At the DFT-PBE level, the (010) facet of SnSi5 (space group Imm2) (17.8 Å film, hydrogen-capped) shows a calculated band gap of 0.51 eV. According to PBE0@PBE, SnSrO3 (space group Imma) has a calculated band gap of 4.14 eV. Measurements on SnSrO3 (Pnma) find a band gap of 3.93 eV.